Computed values

Ti2Pt2GeSi in P-4m2, +1.5% biaxial strain in the (001) plane, other dimensions held by PBEsol → mean nearest-neighbour distance 2.563 angstrom, minimum distance from Pt to its nearest neighbors 2.547 angstrom, longest Pt bond length in the first coordination shell 2.595 angstrom
TaWS3Se, 2D slab, +2% uniaxial strain in its plane, at right angles to a shortest lattice vector, other dimensions held by PBE → mean density of states in a window of roughly ±0.2 eV centred on E_F 0.465 states/eV per atom, energy difference ΔE with respect to the unstrained lattice 4.417 meV atom⁻¹, 2D uniaxial stress σ (positive in tension) 2.299 N/m
CrFe3 in R-3m by PBE (remark: not the ground state) → enthalpy of formation 0.16 eV per atom
GeSiO4 in C2 by PBE+D3(BJ) (remark: doubtful) → m_h* (harmonic average over directions) 3.323 mₑ
WMo3O12 (tungsten molybdenum oxide) in Pm, +1.5% uniaxial strain along [100], other dimensions held by HSE06@PBE → theoretical energy band gap 3.30 eV
SnHfS2Se2 in P2/m by LDA → theoretical energy band gap 0.00 eV
TaTi3Zn2Si2 (tantalum titanium zinc silicide) in Cmme by optB88-vdW (remark: doubtful: it includes the strain energy of another functional's geometry) → enthalpy of formation -0.28 eV per atom
In3P2As in Cm, Cm order with 39% unlike pairs by rSCAN (remark: doubtful: it includes the strain energy of another functional's geometry) → ΔE relative to the Cm ordered structure (50% unlike pairs) 1.464 meV atom⁻¹
Ge5SiN8 in I-4 by MACE-MPA-0+D3(BJ) (machine-learned potential) → VRH shear modulus G 96.40 GPa, polycrystalline Young's modulus (Hill) 248.5 GPa, c11 275.6 GPa, c12 156.4 GPa, c13 155.7 GPa, c33 276.8 GPa
NbZr2CN2 in I4mm, on the lattice of HfZr2CN2 by PBE → out-of-plane (c-axis) ρλ product 25.42 10⁻¹⁶ Ω m²
CeZr in R-3m by PBE → mean density of states in a window of roughly ±0.2 eV centred on E_F 2.543 states/eV per atom, mean Fermi speed 2.451 10⁵ m/s
TiMoTe4 (titanium molybdenum telluride) in P-6m2, +4.5% shear strain between [11-20] and [0001] by rVV10 → mean nearest-neighbour distance 2.783 angstrom, minimum distance from Mo to its nearest neighbors 2.780 angstrom, longest Mo bond length in the first coordination shell 2.786 angstrom